* MoZrN (P4/nmm, tetragonal): TM (remark: doubtful: it includes the strain energy of another functional's geometry) heat of formation -1.23 eV/atom
* Ba2Co3S5 (Cmmm): MACE-MPA-0 (machine-learned potential) (remark: not the ground state; doubtful: it relaxed to a cell whose proportions differ from the given one's by over 8%) heat of formation -0.75 eV/atom
* AlAg3 (Cmmm, orthorhombic): optPBE-vdW lowest zone-center optical phonon frequency (negative if imaginary) 21.86 cm⁻¹
* Y2TeSeF2 (C2/m, monoclinic), under biaxial strain of +1% in the (010) plane, other dimensions fixed: DFT (r2SCAN) mean nearest-neighbour distance 2.647 Å, min. Y–1NN distance 2.368 Å, maximum first-shell bond length around yttrium 3.025 Å